[collision theory for hard spheres 5 Å across] gas-phase oxidative addition of GeH4 to Rh(acac)(CO) to give RhH(GeH3)(acac)(CO), acac: acetylacetonate (remark: not checked against measurements; no saddle was found, and the real rate may be far lower; may be far slower at low pressure): log10 of an upper bound on the rate constant in cm³ molecule⁻¹ s⁻¹ (100 °C, high-pressure limit) = -9.5, log10 of an upper bound on the rate constant in cm³ molecule⁻¹ s⁻¹ (200 °C, high-pressure limit) = -9.5, log10 of an upper bound on the rate constant in cm³ molecule⁻¹ s⁻¹ (300 °C, high-pressure limit) = -9.4, log10 of an upper bound on the rate constant in cm³ molecule⁻¹ s⁻¹ (400 °C, high-pressure limit) = -9.4